crystal	case	method	shortest bond length Mo-Mo [Å]	longest bond length Mo-Mo [Å]	bond length Mo-N (to the adsorbate) [Å]	bond length Mo-C (to the adsorbate) [Å]
Mo(110) (clean surface)	surface Mo atom (bonded to 10 Mo, and to N and C of the adsorbate; 0.1 Å above the adsorbate-free surface's top heavy atom) beside intact adsorbed 1,2,4-triazole, at a coverage of 0.89/nm²	r2SCAN+rVV10	2.70	3.25	2.12	2.42